Simulation summary

reaction AlH3(N(CH3)3)* → AlH3* + N(CH3)3* on Al/Sc-terminated Al3Sc(111) precovered with 6.9 Cl per nm², 1.16 nm² cell by rev-vdW-DF2 (remark: this method missed its lab check on clean surfaces' barriers; only an estimate, as no saddle converged) → energy of the transition state relative to the gas-phase reactant -0.51 eV, energy of the transition state less that on the clean surface, both relative to the gas 0.34 eV